DFT results

Formula & Space group & Case & Theory & Computed band gap [eV] \\
\hline
Nb2CN (100) surface & C2/m & slab thickness = 20.0 Å & r2SCAN+rVV10 & 0.00 \\